Computed values

Within r²SCAN, Mg₄CdS₅ (I-4m2) (at 600 K) is found to have a frequency below which heat is carried (50%) of 76 cm-1 and a frequency below which heat is carried (90%) of 165 cm-1.
Within r²SCAN, Na₄Al₃Si₃O₁₂I (P-43n) (at 600 K) is found to have a frequency below which heat is carried (50%) of 65 cm-1 and a frequency below which heat is carried (90%) of 468 cm-1.
Within r2SCAN+U, Ba3Cr2WO9 (P63/mmc) (at 600 K) is found to have a frequency below which heat is carried (50%) of 59 cm-1 and a frequency below which heat is carried (90%) of 254 cm-1.
Within r2SCAN+rVV10, Rb₃KS₂ (P-4m2) (at 300 K) is found to have a frequency below which heat is carried (50%) of 31 cm-1 and a frequency below which heat is carried (90%) of 66 cm-1.
Within r²SCAN, La₇GdO₁₂ (I2₁2₁2₁) (at 600 K) is found to have a frequency below which heat is carried (50%) of 43 cm-1 and a frequency below which heat is carried (90%) of 99 cm-1.
Within r²SCAN, CaHgO₂ (R-3m) (at 300 K) is found to have a frequency below which heat is carried (50%) of 59 cm-1 and a frequency below which heat is carried (90%) of 191 cm-1.
BiGeSbO₆ (P312) (at 600 K) was studied in r²SCAN, where its frequency below which heat is carried (50%) equals 72 cm-1 and its frequency below which heat is carried (90%) equals 361 cm-1.
KZn₄Sb₃O₁₂ (R3) (at 300 K) was studied in r²SCAN, where its frequency below which heat is carried (50%) equals 45 cm-1 and its frequency below which heat is carried (90%) equals 110 cm-1.
Li₄Ca₃Si₂N₆ (C2/m) (at 300 K) was studied in r²SCAN, where its frequency below which heat is carried (50%) equals 104 cm-1 and its frequency below which heat is carried (90%) equals 370 cm-1.
Within r²SCAN, La₃AsO₃ (C2/m) (at 600 K) is found to have a frequency below which heat is carried (50%) of 54 cm-1 and a frequency below which heat is carried (90%) of 155 cm-1.
Within r²SCAN, defect chalcopyrite CoGa₂S₄ (at 600 K) is found to have a frequency below which heat is carried (50%) of 53 cm-1 and a frequency below which heat is carried (90%) of 101 cm-1.
CsDyCdTe₃ (Cmcm) (at 300 K) was studied in r2SCAN+rVV10, where its frequency below which heat is carried (50%) equals 31 cm-1 and its frequency below which heat is carried (90%) equals 78 cm-1.
Within r²SCAN, Sr₂ScF₇ (P2₁/c) (at 300 K) is found to have a frequency below which heat is carried (50%) of 50 cm-1 and a frequency below which heat is carried (90%) of 156 cm-1.
1:2 ordered perovskite Ba₃CoNb₂O₉ (at 600 K) was studied in r2SCAN+U, where its frequency below which heat is carried (50%) equals 63 cm-1 and its frequency below which heat is carried (90%) equals 304 cm-1.
Within r²SCAN, Mg2MnAl3S8 (R-3m) (at 600 K) is found to have a frequency below which heat is carried (50%) of 65 cm-1 and a frequency below which heat is carried (90%) of 206 cm-1.
kotoite-type Mn₃(BO₃)₂ (at 300 K) was studied in r2SCAN+U, where its frequency below which heat is carried (50%) equals 69 cm-1 and its frequency below which heat is carried (90%) equals 204 cm-1.
InSbS₄ (P2/m) (at 300 K) was studied in r2SCAN+rVV10, where its frequency below which heat is carried (50%) equals 51 cm-1 and its frequency below which heat is carried (90%) equals 116 cm-1.
beta-Ga₂O₃ (at 600 K) was studied in r²SCAN, where its frequency below which heat is carried (50%) equals 79 cm-1 and its frequency below which heat is carried (90%) equals 233 cm-1.
CsBa₂SnS₄Cl (I4/mcm) (at 300 K) was studied in r2SCAN+rVV10, where its frequency below which heat is carried (50%) equals 35 cm-1 and its frequency below which heat is carried (90%) equals 97 cm-1.
Within r²SCAN, CuCo₄GaSe₈ (F-43m) (at 300 K) is found to have a frequency below which heat is carried (50%) of 52 cm-1 and a frequency below which heat is carried (90%) of 119 cm-1.
Within r2SCAN+U, Ba₂Ni₇F₁₈ (P-1) (at 300 K) is found to have a frequency below which heat is carried (50%) of 48 cm-1 and a frequency below which heat is carried (90%) of 159 cm-1.
ZnGaAlTe₄ (I-4) (at 600 K) was studied in r2SCAN+rVV10, where its frequency below which heat is carried (50%) equals 34 cm-1 and its frequency below which heat is carried (90%) equals 68 cm-1.
Within r²SCAN, BaPtF (R-3m) (at 300 K) is found to have a frequency below which heat is carried (50%) of 46 cm-1 and a frequency below which heat is carried (90%) of 95 cm-1.
LuNiO3 (P21/c) (at 300 K) was studied in r2SCAN+U, where its frequency below which heat is carried (50%) equals 61 cm-1 and its frequency below which heat is carried (90%) equals 226 cm-1.